{"compound": "Cu2BeSnSe4", "space_group": "I-4", "method": "AMSET without the carriers' screening of phonons (r2SCAN's bands fitted to HSE06's, with spin-orbit coupling)", "mobility with 10¹⁹ electrons per cm³ at 600 K by AMSET [cm²/(V s)]": 152}
{"compound": "SnSe", "space_group": "Pnma", "method": "AMSET without the carriers' screening of phonons (r2SCAN's bands fitted to HSE06's, with spin-orbit coupling)", "mobility with 10¹⁹ electrons per cm³ at 600 K by AMSET [cm²/(V s)]": 121}